Calculated properties

crystal  symmetry  system  theory  remark  result
HfSiO4  I41/amd  vacancy of O next to a vacancy of O, charge -1, spin 1/2, about C1 symmetry, nucleus: O with 1 Si at 1.70 Å and 2 Hf at 2.08 to 2.22 Å, 4.08 Å from the atom with the most spin  r2SCAN on HSE06 geometries  this charge is never the stable one; the sign means little, as η is near 1  C<sub>Q</sub>(¹⁷O) -2.78 MHz
alpha-quartz SiO2  P3221  Sb on Si's site, charge 0, spin 1/2, about C1 symmetry, nucleus: O with 1 Si at 1.62 Å and 1 Sb at 1.90 Å, 1.9 Å from the atom with the most spin  r2SCAN on HSE06 geometries  -  C<sub>Q</sub>(¹⁷O) -6.14 MHz; atomic spin population (Voronoi partitioning) 0.041 electrons
alpha-Al<sub>2</sub>O<sub>3</sub>  -  Al vacancy (V<sub>Al</sub>), charge +2, spin 3/2, about C1 symmetry, nucleus: O with 4 Al at 1.88 to 2.04 Å, 5.12 Å from the atom with the most spin  HSE06  a lower, rearranged state exists; the state is in doubt; the sign means little, as η is near 1  C<sub>Q</sub>(¹⁷O) -1.24 MHz; EFG asymmetry parameter η 0.90
bixbyite In<sub>2</sub>O<sub>3</sub>  Ia-3  substitutional Cr impurity at the In site (Cr<sub>In</sub>), charge 0, spin 3/2, on the In site with 6 O at a mean 2.18 Å, about S6 symmetry, nucleus: O with 4 In at 2.13 to 2.22 Å, 4.02 Å from the atom with the most spin, mean of 6 alike  r2SCAN on HSE06 geometries  -  C<sub>Q</sub>(¹⁷O) 1.47 MHz; atomic spin population (Voronoi partitioning) 0.000 electrons
HfO2  Pca21  N on O's site, charge +2, spin 1/2, on the O site with 3 Hf at a mean 2.10 Å, about C1 symmetry, nucleus: O with 3 Hf at 2.05 to 2.14 Å, 2.54 Å from the atom with the most spin  r2SCAN on HSE06 geometries  the electron may be partly the host's own  C<sub>Q</sub>(¹⁷O) 1.65 MHz; atomic spin population (Voronoi partitioning) 0.040 electrons
zircon (ZrSiO<sub>4</sub>)  -  substitutional N impurity at the O site (N<sub>O</sub>), charge 0, spin 1/2, about Cs symmetry, nucleus: O with 1 Si at 1.62 Å and 2 Zr at 2.13 to 2.27 Å, 2.81 Å from the atom with the most spin, mean of 2 alike  r2SCAN on HSE06 geometries  the sign means little, as η is near 1  C<sub>Q</sub>(¹⁷O) -2.43 MHz
rutile TiO2  P42/mnm  vacancy of O, charge 0, spin 1, about C1 symmetry, nucleus: O with 3 Ti at 1.87 to 2.03 Å, 2.03 Å from the atom with the most spin, the higher in isotropic coupling's size of 2 such  r2SCAN on HSE06 geometries  -  C<sub>Q</sub>(¹⁷O) 1.24 MHz; atomic spin population (Voronoi partitioning) 0.009 electrons
beta-Ga<sub>2</sub>O<sub>3</sub>  C2/m  Ge-vacancy pair (Ge<sub>Ga</sub>–V<sub>Ga</sub>), charge -1, spin 1/2, on the Ga site with 4 O at a mean 1.84 Å and the Ga site with 4 O at a mean 1.84 Å, about Cs symmetry, nucleus: O with 4 Ga at 1.87 to 2.12 Å, 2.56 Å from the atom with the most spin, mean of 2 alike  r2SCAN on HSE06 geometries  this charge is never the stable one  C<sub>Q</sub>(¹⁷O) -2.25 MHz; atomic spin population (Voronoi partitioning) 0.046 electrons
wurtzite ZnO  P63mc  C on O's site, charge 0, spin 1, about C1 symmetry, nucleus: O with 4 Zn at 1.97 to 2.00 Å, 3.18 Å from the atom with the most spin, mean of 2 alike  r2SCAN on HSE06 geometries  the sign means little, as η is near 1  C<sub>Q</sub>(¹⁷O) 0.43 MHz
monoclinic HfZrO<sub>4</sub>  Pc  oxygen divacancy (V<sub>O</sub>–V<sub>O</sub>), polar orthorhombic phase, Hf and Zr in alternate (001) planes, charge +1, spin 1/2, on the O site with 1 Hf and 2 Zr at a mean 2.11 Å and the O site with 2 Hf and 2 Zr at a mean 2.19 Å, about C1 symmetry, nucleus: O with 2 Zr at 2.06 to 2.13 Å and 1 Hf at 2.15 Å, 2.13 Å from the atom with the most spin  r2SCAN on HSE06 geometries  -  C<sub>Q</sub>(¹⁷O) 0.78 MHz; atomic spin population (Voronoi partitioning) 0.041 electrons
sinoite (Si<sub>2</sub>N<sub>2</sub>O)  -  substitutional Zn impurity at the Si site (Zn<sub>Si</sub>), charge +1, spin 3/2, about C1 symmetry, nucleus: O with 2 Si at 1.61 to 1.64 Å, 2.64 Å from the atom with the most spin  r2SCAN on HSE06 geometries  not fully relaxed  C<sub>Q</sub>(¹⁷O) -4.78 MHz; atomic spin population (Voronoi partitioning) 0.027 electrons
monoclinic ZrO<sub>2</sub>  P2<sub>1</sub>/c  substitutional Cu impurity at the Zr site (Cu<sub>Zr</sub>), charge 0, spin 1/2, about C1 symmetry, nucleus: O with 2 Zr at 2.08 to 2.11 Å and 1 O at 2.38 Å, with the most spin  r2SCAN on HSE06 geometries  -  C<sub>Q</sub>(¹⁷O) -12.1 MHz; atomic spin population (Voronoi partitioning) 0.731 electrons
monoclinic InGaZnO<sub>4</sub>  P2/m  Al-N pair (Al<sub>Zn</sub>–N<sub>O</sub>), Ga and Zn ordered in rows, charge +1, spin 1/2, on the O site with 2 Ga and 2 Zn at a mean 2.03 Å, about Cs symmetry, nucleus: O with 1 Al at 1.84 Å and 3 In at 2.22 to 2.23 Å, 2.7 Å from the atom with the most spin  r2SCAN on HSE06 geometries  -  C<sub>Q</sub>(¹⁷O) 0.19 MHz; atomic spin population (Voronoi partitioning) 0.038 electrons
tetragonal SrTiO<sub>3</sub>  I4/mcm  Ti vacancy (V<sub>Ti</sub>), charge -1, spin 1/2, about C1 symmetry, nucleus: O with 1 Ti at 1.76 Å and 4 Sr at 2.58 to 2.71 Å, 3.47 Å from the atom with the most spin  r2SCAN on HSE06 geometries  this charge is never the stable one; the state is in doubt; some of the distortion may be the host's own  C<sub>Q</sub>(¹⁷O) 1.82 MHz; atomic spin population (Voronoi partitioning) 0.013 electrons
rutile GeO<sub>2</sub>  -  substitutional N impurity at the O site (N<sub>O</sub>), charge 0, spin 1/2, about C2v symmetry, nucleus: O with 3 Ge at 1.86 to 1.91 Å, 2.89 Å from the atom with the most spin, mean of 2 alike  r2SCAN on HSE06 geometries  -  C<sub>Q</sub>(¹⁷O) 7.67 MHz; atomic spin population (Voronoi partitioning) -0.004 electrons